Computed values

dissociation of adsorbed CH₃OH to adsorbed CH₃ and OH on the Mo(110) surface with CO preadsorbed at a coverage of 7.1 nm⁻², 1.12 nm² of surface per periodic cell by RPBE//rev-vdW-DF2 (remark: a lower path, on which other bonds change too, may exist) → ETS − EIS, with the adsorbed reactant as initial state 1.42 eV, reverse barrier referenced to the products adsorbed separately 2.65 eV, change in transition-state energy from the clean surface, with both energies relative to the gas 0.10 eV
the reaction Rh(cod)(Cp)* → Rh(cyclo[CCH2CH2CHCHCH2CH2CH])(Cp)* + H* on Rh(211) precovered with 1.1 (Cp) per nm², 1.78 nm² cell, cod: 1,5-cyclooctadiene by RPBE//rev-vdW-DF2 (remark: an adsorbate's ring lies on the surface, and has nearly left its metal; the reactant is unbound in this method, so this means little) → ETS − EIS, with the adsorbed reactant as initial state 0.98 eV
RuO₄* → RuO₃* + O* on Ru(10-15) precovered with 14.8 H/nm², 1.35 nm² of surface per periodic cell by optB88-vdW//rev-vdW-DF2 (remark: the same calculation in rev-vdW-DF2 missed its lab check on clean surfaces' barriers; the layer rearranges into a higher form than its reference, and a lower one may exist; the layer has a lower arrangement that the search missed; further bonds break past the saddle) → ETS − EIS, with the adsorbed reactant as initial state 0.32 eV
reaction Ni(tmeda)Cl2* → NiCl2* + tmeda* on Al/Ni-terminated NiAl(110) precovered with 5.5 C2H5 per nm², 1.64 nm² cell, tmeda: tetramethylethylenediamine by optB88-vdW//rev-vdW-DF2 (remark: the same calculation in rev-vdW-DF2 missed its lab check on clean surfaces' barriers; the layer has a lower arrangement that the search missed; the search may have missed a lower arrangement of the layer; DFT didn't follow the whole path) → ETS − EIS, with the adsorbed reactant as initial state 0.72 eV
Si₂H₆(ads) → SiH₃SiH₂(ads) + H(ads) on HfSi(210) (Si termination, b < c < a setting) by r2SCAN+rVV10//rev-vdW-DF2 (remark: the same calculation in rev-vdW-DF2 missed its lab check; an adsorbate has partly split) → ETS − EIS, with the adsorbed reactant as initial state 0.50 eV
the reaction CH3OH* → CH3* + OH* on Ir(100) by rev-vdW-DF2 (remark: this method missed its lab check) → ETS − EIS, with the adsorbed reactant as initial state 1.56 eV, transition-state energy relative to the gas-phase reactant 0.80 eV
Al(N(CH₃)₂)2F* decomposition to Al(N(CH₃)₂)2* + F* on the Al termination of Ni₂Al₃(10-11) by RPBE//rev-vdW-DF2 → ETS − EIS, with the adsorbed reactant as initial state 1.21 eV, transition-state energy relative to the gas-phase reactant -0.72 eV
reaction AlCpI2* → AlCpI* + I* on Al/Cu-terminated η2-CuAl(001) (axes b < c < a) by rev-vdW-DF2 (remark: this method missed its lab check; an adsorbate's ring lies on the surface, and has nearly left its metal; the barrier may be too low, as DFT didn't follow the whole path) → ETS − EIS, with the adsorbed reactant as initial state 0.39 eV
reaction Hf(N(CH3)2)3(NH)* → Hf(HN(CH3)2)(N(CH3)2)2N* on Hf/N-terminated HfN(100) by optB88-vdW//rev-vdW-DF2 (remark: the same calculation in rev-vdW-DF2 missed its lab check) → ETS − EIS, with the adsorbed reactant as initial state 1.74 eV
elementary step RuCl₂(CO)* → RuCl₂* + CO* on RuAl(110) with mixed Al/Ru termination by RPBE//rev-vdW-DF2 (remark: the saddle has no imaginary mode on a rigid slab; the saddle is mainly another motion than the bond's breaking) → ETS − EIS, with the adsorbed reactant as initial state 0.23 eV
the reaction SiH2F* → SiHF* + H* on Co/Si-terminated CoSi2(110) by r2SCAN+rVV10//rev-vdW-DF2 (remark: the same calculation in rev-vdW-DF2 missed its lab check) → ETS − EIS, with the adsorbed reactant as initial state 0.16 eV
hydrogen loss from adsorbed MoO(OH)Cl₂ (MoO(OH)Cl₂* → MoO₂Cl₂* + H*) on the Mo/Si-terminated (110) slab of tetragonal MoSi₂ by r2SCAN+rVV10//rev-vdW-DF2 (remark: the same calculation in rev-vdW-DF2 missed its lab check) → ETS − EIS, with the adsorbed reactant as initial state 1.01 eV
reaction Al(Me-amd)Cl2* → AlCl2* + Me-amd* on Al/Cu-terminated θ-CuAl2(101), Me-amd: N,N'-dimethylacetamidinate by rev-vdW-DF2 (remark: this method missed its lab check; the top lies below the separated reactants or products) → ETS − EIS, with the adsorbed reactant as initial state 0.27 eV, transition-state energy relative to the gas-phase reactant -1.25 eV
the reaction Ti(CH3)Cl3* → Ti(CH2)Cl3* + H* on Si/Ti-terminated C54-TiSi2(131) (axes a < b < c) by RPBE//rev-vdW-DF2 (remark: a lower path, on which other bonds change too, may exist; it probably has a faster way to split) → ETS − EIS, with the adsorbed reactant as initial state 1.38 eV, transition-state energy relative to the gas-phase reactant -0.11 eV
the reaction cyclo[CCCCHCH]* → CCHCHCC* on Si/Ti-terminated Ti5Si3(0001) by rev-vdW-DF2 (remark: this method missed its lab check; the program warned about an electronic state) → ETS − EIS, with the adsorbed reactant as initial state 1.37 eV
the reaction Ta(CH3O)(NH3)* → Ta(CH3O)(NH2)* + H* on N-terminated ε-TaN(10-11) by RPBE//rev-vdW-DF2 → ETS − EIS, with the adsorbed reactant as initial state 0.64 eV